Computed values

Within PET-MAD-S 1.6 (machine-learned potential), YBi2O4Br [P4/mmm] is found to have a mean lattice thermal conductivity at 300 K of 6.897 W/(m K), a lattice thermal conductivity across the c axis at 300 K of 9.517 W/(m K), a lattice thermal conductivity along the c axis at 300 K of 1.657 W/(m K) and a mean lattice thermal conductivity at 300 K with a single isotope of each element of 6.927 W/(m K).
VRuPtAu [Pmmm] (+3% biaxial strain in the (100) plane) was studied in rev-vdW-DF2, where its volume equals 15.2 Å³/atom.
TaCo2P2 [P-3m1] was studied in MACE-MPA-0 (machine-learned potential), where its bulk modulus equals 180 GPa.
Within GGA-PBEsol, ordered HgS0.625Te0.375 [P3m1] (remark: without LO-TO splitting) is found to have a top optical phonon of 269 cm-1.
Within r2SCAN-L, La2Ir2Pd [C2/m] is found to have a computed band gap of 0.00 eV.
Within GGA-PBEsol, CaCdO2 [P3121] is found to have a lowest optical phonon at the zone centre (negative if imaginary) of 46.62 cm⁻¹, a mean electronic relative permittivity of 4.423, a long-wavelength refractive index (mean over directions) of 2.103 and a birefringence (extraordinary less ordinary index) of 0.007.
Within SevenNet-l3i5 (machine-learned potential), BaFeTeO6 [P312] is found to have a lowest optical phonon at the zone centre (negative if imaginary) of 81.66 cm⁻¹.
Within HSEsol, Nb3V2Cr [Cmmm] is found to have a volume of 14.9 Å³/atom.